[RPBE on r2SCAN geometries] added P atom in a-TaC, geometry-optimized from the largest cavities, site average (remark: not checked against measurements; a learned potential made the glass; the glass settled further at some sites): incorporation energy with respect to bulk P = 0.13 eV
[r2SCAN+rVV10] clean Cu(100), surface Cu atom (bonded to H and 8 Cu; level with the adsorbate-free surface's top heavy atom; one of 6 alike) beside the adsorbed product of the step H2 → H* + H* (H2 dissociates at a bond to H), adsorbed at an areal density of 0.99/nm² (remark: the product may have lower forms): bond length d(Cu-H) = 1.87 angstrom, smallest bonded Cu–Cu distance = 2.49 angstrom, longest Cu–Cu bond length = 2.53 angstrom